Computed values

* Sc₅Se₄S(110) [I4/m], 12.0 Å slab: DFT-HSE06 near-Fermi-level density of states (DOS, window half-width ≈ 0.2 eV) 0.348 states/eV per atom
* Ir₃Ni(100) [I4/mmm], 3.7 Å slab: DFT-PBEsol near-Fermi-level density of states (DOS, window half-width ≈ 0.2 eV) 1.942 states/eV per atom
* LaSi, (001) surface slab, thickness ≈ 12 Å, Y substituted for the outermost La: DFT-r2SCAN near-Fermi-level density of states (DOS, window half-width ≈ 0.2 eV) 0.833 states/eV per atom
* Fe₄Pt₃Pd₂ [C2/m]: HSE12s near-Fermi-level density of states (DOS, window half-width ≈ 0.2 eV) 0.334 states/eV per atom, spin polarisation in the vicinity of the Fermi level -33.75 %, largest local magnetic moment (spin contribution) 3.683 μ_B
* VCo₃Ga₂(110) [P4/mmm], 3.8 Å slab: DFT-r2SCAN (remark: doubtful) near-Fermi-level density of states (DOS, window half-width ≈ 0.2 eV) 0.719 states/eV per atom, spin polarisation in the vicinity of the Fermi level -14.53 %, largest local magnetic moment (spin contribution) 1.732 μ_B
* CaScAu₄(110) [P4/mmm], 10.1 Å slab: DFT-r2SCAN near-Fermi-level density of states (DOS, window half-width ≈ 0.2 eV) 0.544 states/eV per atom
* TiW₄ [I4/m]: DFT-PBEsol near-Fermi-level density of states (DOS, window half-width ≈ 0.2 eV) 0.553 states/eV per atom, arithmetic mean of the Voigt and Reuss shear moduli 115.5 GPa, E_VRH 303.5 GPa, C11 425.8 GPa, C12 208.8 GPa, C13 178.3 GPa
* BaIr₂As₂(100) [I4/mmm], 6.1 Å slab: DFT (LDA) near-Fermi-level density of states (DOS, window half-width ≈ 0.2 eV) 0.544 states/eV per atom
* SrMg₂Zn₂In₂(112̄0) [R3̄m], 9.2 Å slab: DFT-r2SCAN near-Fermi-level density of states (DOS, window half-width ≈ 0.2 eV) 0.425 states/eV per atom
* Pd₂CuAl(100) [I4/mmm], 12.0 Å slab: DFT-PBEsol (remark: doubtful) near-Fermi-level density of states (DOS, window half-width ≈ 0.2 eV) 0.322 states/eV per atom
* Hf₃Al₂, (100) surface slab, slab thickness of about 11 Å: BEEF-vdW near-Fermi-level density of states (DOS, window half-width ≈ 0.2 eV) 1.113 states/eV per atom
* V₂CrMn(110) [Fm3̄m], 6.1 Å slab: vdW-DF2 near-Fermi-level density of states (DOS, window half-width ≈ 0.2 eV) 1.375 states/eV per atom